First-principles data

bare W(110), reaction Ta(NtBu)(NMe2)3 → C10H26N4Ta* + H* (by C-H scission; Ta(NtBu)(NMe2)3 = (tert-butylimido)tris(dimethylamido)tantalum) at a full inhibitor layer of butanethiol (bound by BuSH → C4H9* + S* + ½ H2; 2.7 per nm²), less one molecule per cell,, 1.48 nm² cell; optB88-vdW//r²SCAN+rVV10 (remark: not checked against measurements; an unconfirmed saddle; the inhibitors move aside, over an unknown barrier); TS energy relative to separated reactants: -0.13 eV; energy barrier with respect to the adsorbed state: 0.87 eV; change in transition-state energy due to the inhibitor (inhibited − uninhibited, most favorable site on each): 3.13 eV
clean Cu(111) surface, reaction Si(nBu)(OH)3 → Si(nBu)(OH)2* + OH* (Si(nBu)(OH)3 = butyltrihydroxysilane), 0.88 nm² supercell; rev-vdW-DF2//r²SCAN+rVV10 (remark: r2SCAN+rVV10 missed its lab check on barriers); TS energy relative to separated reactants: 0.55 eV
amorphous SiO2 with 4.1 OH/nm², reaction O-[C3H9Si]* + WCl5 → O-WCl4* + [C3H9Si]Cl at a full inhibitor layer of (dimethylamino)trimethylsilane (bound by SiMe3(NMe2) + H* → SiC3H9* + C2H7N; 2.8 per nm²), 1.45 nm² supercell; rev-vdW-DF2//r²SCAN+rVV10 (remark: not checked against measurements; one patch of a glass that a learned potential made; the slab has a lower form); TS energy relative to separated reactants: 1.45 eV; energy barrier with respect to the adsorbed state: 1.90 eV; reaction energy from the separated reactants to the adsorbed products: 0.69 eV; net reaction energy with reactants and products at infinite separation: 0.08 eV
amorphous Al2O3 with 7.2 OH/nm², reaction W(CO)6 → W(CO)5* + CO at a full inhibitor layer of (dimethylamino)trimethylsilane (bound by SiMe3(NMe2) + H* → SiC3H9* + C2H7N; 2.7 per nm²), less one molecule per cell,, 1.11 nm² supercell; r²SCAN+rVV10 (remark: not checked against measurements; one patch of a glass that a learned potential made; the slab has a lower form); TS energy relative to separated reactants: 0.76 eV; energy barrier with respect to the adsorbed state: 1.46 eV; change in transition-state energy due to the inhibitor (inhibited − uninhibited, most favorable site on each): 0.22 eV; reaction energy from the separated reactants to the adsorbed products: -0.14 eV; net reaction energy with reactants and products at infinite separation: 0.11 eV
amorphous Ta2O5 with 4.7 OH/nm², reaction [C6H5N]H* + Ru(EtCp)2 → [C6H5N]Ru(EtCp)* + EtCpH (Ru(EtCp)2 = bis(ethylcyclopentadienyl)ruthenium) at a full inhibitor layer of aniline (bound by aniline + OH* → C6H6N* + H2O; 3.9 per nm²), 1.27 nm² supercell; HSE06-D3(BJ)//r²SCAN+rVV10 (remark: not checked against measurements; a higher saddle may lie on the way; a spectator ligand has slipped on or left its metal; an unconfirmed saddle; one patch of a glass that a learned potential made; the slab has a lower form); TS energy relative to separated reactants: 3.36 eV; energy barrier with respect to the adsorbed state: 4.16 eV
porous OSG (SiCOH) network of composition Si27C18O45H54 with three Si atoms for every two methyl groups, reaction Si-O + H2O → Si-OH + H-O of one molecule with one Si-O bond, one scissile bond of 1.61 Å selected for a low-lying transition state, with 4 O around the target Si and 2 Si around the leaving O, whose other bond is at 133° to it; PBE0-D3(BJ) on r²SCAN+rVV10 geometries (remark: barely checked against measurements; the glass is a bond-switching model; probably about 0.2 eV too low, to judge by coupled cluster on molecules); transition-state energy relative to the gas-phase molecule and pristine glass: 1.05 eV; transition-state energy above the molecule's lowest state beside the bond: 1.43 eV
amorphous TiO2 with 4.1 OH/nm², reaction [C4H9S]* + Ru(EtCp)2 → EtCp* + [C4H9S]Ru(EtCp) (Ru(EtCp)2 = bis(ethylcyclopentadienyl)ruthenium) at a full inhibitor layer of butanethiol (bound by BuSH + OH* → C4H9S* + H2O; 2.7 per nm²), 1.46 nm² supercell; optB88-vdW//r²SCAN+rVV10 (remark: not checked against measurements; from a constrained structure, not a true saddle; one patch of a glass that a learned potential made; the constraint may raise the top; the products lie above the transition state); TS energy relative to separated reactants: 0.79 eV
bare Ru(0001), reaction C2H5O* + H2 → EtOH + H* at a full inhibitor layer of ethanol (bound by EtOH → C2H5O* + ½ H2; 5.7 per nm²), 1.57 nm² cell; rev-vdW-DF2//r²SCAN+rVV10 (remark: r2SCAN+rVV10 missed its lab check on layers' densities and losses; a barrierless path may exist; a higher saddle may lie on the way); TS energy relative to separated reactants: 0.13 eV; max ΔE‡ from a minimum on the path: 1.09 eV
bare Mo(110), reaction Hf(NMe2)4 → C8H23HfN4* + H* (by C-H scission; Hf(NMe2)4 = tetrakis(dimethylamido)hafnium) at a full inhibitor layer of aniline (bound by aniline → C6H6N* + ½ H2; 2.6 per nm²), 1.54 nm² cell; rev-vdW-DF2//r²SCAN+rVV10 (remark: not checked against measurements); TS energy relative to separated reactants: 0.94 eV; energy barrier with respect to the adsorbed state: 1.70 eV; change in transition-state energy due to the inhibitor (inhibited − uninhibited, most favorable site on each): 3.76 eV
amorphous HfO2 with 6.7 OH/nm², reaction [C4H9O3P]H* + MoCl5 → [C4H9O3P]MoCl4* + HCl at a full inhibitor layer of butylphosphonic acid (bound by BuPO3H2 + OH* → PC4H10O3* + H2O; 3.3 per nm²), less one molecule per cell,, 1.19 nm² supercell; HSE06-D3(BJ)//r²SCAN+rVV10 (remark: not checked against measurements; from a constrained structure, not a true saddle; one patch of a glass that a learned potential made; the true top may be higher); TS energy relative to separated reactants: 0.31 eV; energy barrier with respect to the adsorbed state: 1.84 eV
amorphous Si3N4 film surface with NH2 and NH site densities of 4.3 and 4.3 nm⁻², respectively, reaction MoO2Br2 → MoO2Br2* (in which the surface's Si-N bond parts) at a full inhibitor layer of acetic acid (bound by AcOH + NH2* → C2H3O2* + NH3; 4.3 per nm²), 1.16 nm² supercell; optB88-vdW//r²SCAN+rVV10 (remark: not checked against measurements; its edge-sharing tetrahedra may be unusually reactive; one patch of a glass that a learned potential made; the slab has a lower form); TS energy relative to separated reactants: -0.07 eV; energy barrier with respect to the adsorbed state: 0.93 eV; change in transition-state energy due to the inhibitor (inhibited − uninhibited, most favorable site on each): 0.21 eV; reaction energy from the separated reactants to the adsorbed products: -1.06 eV
pristine TiN(100), reaction [C2H3O2]* + Hf(NMe2)4 → NMe2* + [C2H3O2]Hf(NMe2)3* (Hf(NMe2)4 = tetrakis(dimethylamido)hafnium) at a full inhibitor layer of acetic acid (bound by AcOH → C2H3O2* + ½ H2; 5.6 per nm²), 1.78 nm² supercell; rev-vdW-DF2//r²SCAN+rVV10 (remark: not checked against measurements; from a constrained structure, not a true saddle); TS energy relative to separated reactants: 3.15 eV
native-oxide model for ruthenium consisting of a disordered RuO2 layer on Ru(0001) with 3.8 OH per square nanometre, reaction O-[C3H9Si]* + Ru(EtCp)2 → O-Ru(EtCp)* + [C3H9Si]EtCp (Ru(EtCp)2 = bis(ethylcyclopentadienyl)ruthenium) at a full inhibitor layer of (dimethylamino)trimethylsilane (bound by SiMe3(NMe2) + H* → SiC3H9* + C2H7N; 2.5 per nm²), 1.57 nm² supercell; optB88-vdW//r²SCAN+rVV10 (remark: not checked against measurements; from a constrained structure, not a true saddle; its electronic state is in doubt; one patch of a glass that a learned potential made); TS energy relative to separated reactants: 3.45 eV; energy barrier with respect to the adsorbed state: 4.39 eV
a-C:H network whose H atomic fraction is 36% (represented by C96H54), reaction C=C + H2O → C(OH)-CH of one molecule with one C=C bond, at one 1.34 Å bond picked for a low transition state, with the attacked C bonded to 3 C, and the double bond's other C to 1 H and 2 C at angles of 116° and 128° to the bond; r²SCAN on r²SCAN+rVV10 geometries (remark: barely checked against measurements; the glass is a bond-switching model; probably about 0.2 eV too low, to judge by coupled cluster on molecules); transition-state energy relative to the gas-phase molecule and pristine glass: 1.65 eV; transition-state energy above the molecule's lowest state beside the bond: 1.82 eV
Cu2O(100) with 5.6 bridging OH per nm² (a model of copper's native oxide), reaction Ru(EtCp)(dmpd) → C14H19Ru* + H* (by C-H scission; Ru(EtCp)(dmpd) = (2,4-dimethylpentadienyl)(ethylcyclopentadienyl)ruthenium), 1.43 nm² cell; optB88-vdW//r²SCAN+rVV10 (remark: r2SCAN+rVV10 missed its lab check on barriers); TS energy relative to separated reactants: 0.42 eV
hydroxylated m-ZrO2(-111) with 4.5 bridging OH/nm², reaction [C5H7O2]* + Hf(NMe2)4 → NMe2* + [C5H7O2]Hf(NMe2)3* (Hf(NMe2)4 = tetrakis(dimethylamido)hafnium) at a full inhibitor layer of acetylacetone (enol) (bound by Hacac + OH* → C5H7O2* + H2O; 3.0 per nm²), 1.33 nm² supercell; r²SCAN+rVV10 (remark: not checked against measurements; from a constrained structure, not a true saddle); TS energy relative to separated reactants: 3.22 eV; energy barrier with respect to the adsorbed state: 3.84 eV
SiOₓ glass (x = 1.5, simulated as Si44O66), reaction Si-Si + HF → Si-F + H-Si of one molecule with one Si-Si bond, for a typical Si–Si bond of 2.33 Å, with 1 O and 3 Si neighbors on the attacked atom and 3 O and 1 Si on the leaving atom, whose other bonds make angles of 105°, 110° and 115° with this bond; r²SCAN+rVV10 (remark: barely checked against measurements; the glass is a bond-switching model; other bonds change too; probably about 0.2 eV too low, to judge by coupled cluster on molecules); transition-state energy relative to the gas-phase molecule and pristine glass: 1.11 eV; transition-state energy above the molecule's lowest state beside the bond: 1.14 eV
amorphous SiCN:H with a hydrogen content of 39 at.% (simulation cell Si36N22C28H54), reaction Si-H + H2S → Si-SH + H2 of one molecule with one Si-H bond, at one 1.5 Å bond picked for a low product, with the attacked Si bonded to 1 H, 1 N and 2 C, and the leaving H to 1 Si; rev-vdW-DF2 on r²SCAN+rVV10 geometries (remark: barely checked against measurements; the glass is a bond-switching model; probably about 0.2 eV too low, to judge by coupled cluster on molecules); transition-state energy relative to the gas-phase molecule and pristine glass: 1.65 eV; transition-state energy above the molecule's lowest state beside the bond: 2.09 eV
borophosphosilicate glass with three B and two P to 14 Si (modelled as Si28B6P4O75), reaction B-O + HCl → B-Cl + H-O of one molecule with one B-O bond, lowest found in a search over such bonds; rev-vdW-DF2 on r²SCAN+rVV10 geometries (remark: barely checked against measurements; the glass is a bond-switching model; probably about 0.2 eV too low, to judge by coupled cluster on molecules; the attacked bond doesn't fully break); transition-state energy relative to the gas-phase molecule and pristine glass: 0.77 eV